compound; symmetry; case; method; remark; result
HfW2VO8; C222; -; r2SCAN; doubtful: a missing or small moment may come from starting with too little spin, or none; electronic density of states near the Fermi level (within about 0.4 eV) 0.258 states/eV per atom
FrKNaBi; P3̄m1, #164; fixed FrKNaSb cell; HSE06; -; "calculated smallest direct gap 0.290 eV; modulus of rigidity (Hill average) 7.01 GPa; Hill Young's modulus E_H 17.23 GPa; elastic constant C11 28.82 GPa; elastic constant C12 9.02 GPa; elastic constant C13 6.94 GPa"
Ba2MgSeO6; Fm-3m; -; PBEsol; -; "lowest Γ-point phonon frequency excluding acoustic modes (imaginary reported as negative) 134.8 cm-1; reflectivity R(λ = 589 nm) 14.74 %; real refractive index (589 nm) 2.222; k (589 nm) 0.206; real refractive index (193 nm) 2.473; k (193 nm) 0.454"
CaRuPtSi₂; I4̄m2, #119; -; TM; -; ΔE_f -0.89 eV atom⁻¹
PbSnZn₂Te₄; P3m1, #156; -; PBEsol; -; cell volume per atom 34.7 Å3/atom
NaBiSTe; R3m, #160; -; optPBE-vdW; doubtful; directionally averaged hole effective mass (harmonic mean) 0.709 m0
HfTiAsSb; P3m1, #156; P3m1 ordering, 12% unlike pairs; r2SCAN+rVV10; -; electronic density of states near the Fermi level (within about 0.4 eV) 0.548 states/eV per atom
TiGa₇; Fm3̄m, #225; -; SevenNet-l3i5 (machine-learned potential); -; cell volume per atom 17.2 Å3/atom